DFT results

Compound, Symmetry, Case, Functional, Remark, Result
ferroelectric o-phase (Pca21) ZrO2 (111) layer between two grounded Ru (0001) contacts, -, "6 cation planes thick, hcp Ru strained to fit the film, abrupt single-domain model, polarization counted from cubic fluorite, with 1/2 N added for each outermost cation at its top interface, polarized away from the top interface, at the interface that the polarization points away from", r²SCAN+rVV10, not checked against measurements, distance from the film's outermost cations to the electrode's first plane 3.09 Å; buckling of the electrode's first plane 0.28 Å; Bader charge of the nearer half of the electrode 5.14 e/nm²; mean Bader charge of the film's outermost N -1.01 e; mean Bader charge of the film's outermost O -1.25 e; greatest height of the film's N beyond its outermost cations 2.10 Å
BN, F-43m, "(O_N + S_N) complex, charge +1, spin 1/2, about Cs symmetry, nucleus: B with 3 N at 1.53 to 1.54 Å and 1 S at 1.78 Å, 2.66 Å from the atom with the most spin", HSE06, this charge is never the stable one; in a test radical the isotropic part was over 25% off the all-electron value, isotropic ¹¹B hyperfine coupling a 26.3 MHz; axial ¹¹B hyperfine coupling b (A∥ = a + 2b) 2.57 MHz